We ran DD-PBE0 on HSE06 geometries on Ca on Al's site next to Zn on Al's site in wurtzite AlN (P63mc) (charge +1, spin 3/2, about Cs symmetry, nucleus: Al with 4 N at 1.86 to 1.90 Å, 1.9 Å from the atom with the most spin, mean of 2 alike, the higher in isotropic coupling's size of 2 such) (remark: a state with opposed spins is lower; the ground state is unsure; the isotropic part lacks core polarization) and found that its a_iso(²⁷Al) is -9.30 MHz and its ²⁷Al dipolar hyperfine coupling b (A∥ = a_iso + 2b) is 0.30 MHz.